Calculated properties

* Ru$_{2}$Ir (space group P$\bar{3}$m1, #164): v2-sregTM computed band gap 0.00 eV
* Nb$_{2}$SbO$_{7}$F (space group Cmmm, #65): SCAN+rVV10 volume 11.9 Å³ per atom
* Mg$_{3}$Au$_{2}$Zn$_{4}$ (space group C2/m, #12), Hg$_\text{Zn}$ center (next to 2 Au, 6 Mg and 2 Zn), substituted fraction x = 1/16: HSE12s density of states within about 0.4 eV of the Fermi level 0.276 states/eV per atom
* IrRh$_{2}$In$_{4}$(10$\bar{1}$1) surface (space group R$\bar{3}$m, #166), slab thickness = 7.7 Å: r²SCAN+SOC density of states within about 0.2 eV of the Fermi level 0.602 states/eV per atom
* V$_{5}$Mo(100) surface (space group Cmmm, #65), slab thickness = 8.5 Å: DFT (PBEsol) surface energy 2.74 J/m²
* In4AlGa3S6Se2, sheet: PET-OMat-S (machine-learned potential) energy of mixing from In2Ga2S3Se and In2Al2S3Se as such sheets -2.987 meV/atom
* MoPd$_{4}$ (space group R$\bar{3}$m, #166): r2SCAN meta-GGA lattice constant a 2.762 Å, lattice constant c 33.99 Å
* RaO(11$\bar{2}$0) surface (space group P6$_{3}$/mmc, #194), slab thickness = 11.6 Å: r2SCAN meta-GGA surface energy 0.54 J/m²
* MgCuInTe$_{3}$ (space group Cm, #8), Ga$_\text{In}$ center, substituted fraction x = 1/6: r2SCAN meta-GGA substitution energy 0.18 eV
* PrAu2In (space group Fm-3m), (110) surface, 5.0 Å film: DFT-LDA density of states within about 0.2 eV of the Fermi level 2.132 states/eV per atom, spin polarisation near the Fermi level 77.37 %, largest spin moment on one atom 2.629 μB
* ordered In$_{0.25}$Al$_{0.75}$P$_{0.25}$As$_{0.75}$ (space group Pmm2, #25), Zn$_\text{In}$ center, substituted fraction x = 1/4: r²SCAN+rVV10 (remark: doubtful: the moment doesn't fit the electron count, so bands are partly filled on this k-mesh) net spin moment of the cell 0.642 μB, largest spin moment on one atom 0.071 μB
* SrO (space group P63/mmc), (10-11) surface, 9.0 Å film: N12-SX ionization potential 5.08 eV
* MnGeCl4 (space group C2/m), sheet, 1 layer: r²SCAN+rVV10 largest spin moment on one atom 4.566 μB
* Ge3S2I2 (space group C2/m): r²SCAN+rVV10 mean electron effective mass 0.20 electron masses
* Ag$_{2}$CuIn$_{4}$(110) surface (space group C2/m, #12), slab thickness = 12.2 Å: HSE06 hybrid DFT (remark: doubtful: it includes the strain energy of another functional's geometry) surface energy 0.76 J/m²
* Cu2P (space group P4/nmm), (100) surface, 10.9 Å film: mBEEF (remark: doubtful) work function 5.15 eV